hybrid DFT (HSE06) gives CdBr₃ in C2 a calculated smallest valence-to-conduction band gap at the same k-point of 3.640 eV.
DFT (r2SCAN) gives Al₃Fe₄Ge in Im-3m a DOS within ~0.4 eV of E_F of 0.645 states/eV per atom, a near-E_F spin polarization of -64.75 %, a largest single-site spin moment (m_max) of 0.604 μ_B and a mixing energy relative to FeAl and FeGe in the Pm-3m structure of -57.51 meV/atom.
PBEsol+SOC gives HgMn₂MgTe₄ in Pm (remark: not the ground state) a DOS within ~0.2 eV of E_F of 0.050 states/eV per atom, a largest single-site spin moment (m_max) of 4.296 μ_B and a maximum absolute m_orb over all atomic sites of 0.027 μ_B.
PBEsol+D3 gives BiMgRb in P4/nmm an electron effective mass m* of 0.06 m₀.